| crystal | space group | method | result |
|---|---|---|---|
| SrSc2Hf4S12 | C2/m | DFT (r2SCAN) | calculated density 4.32 g/cm3; atomisation energy per atom 5.71 eV/atom |
| AlZrMgLi | F-43m, No. 216 | DFT (r2SCAN) | calculated density 3.27 g/cm3; E<sub>compound</sub> − E<sub>competing</sub> phases 256 meV atom⁻¹; atomisation energy per atom 3.18 eV/atom; Fermi-level density of states 0.30 per eV per atom |